Calculated properties

According to optPBE-vdW, a (100) slab of AgMo₆ in Fmmm, no. 69 (7.8 Å thick film) has a density of states within about 0.2 eV of the Fermi level of 0.927 states/eV per atom.